Calculated properties

bismuth oxytelluride (Bi2O2Te) (space group I4/mmm), Co_Bi defect, 1 in 10; r2SCAN; density of states N(E) averaged over approximately EF ± 0.4 eV: 0.158 states/eV per atom; DOS spin polarization near EF: -1.80 %; total spin magnetic moment of the cell: 3.004 μB; largest local spin magnetic moment μ_spin: 2.563 μB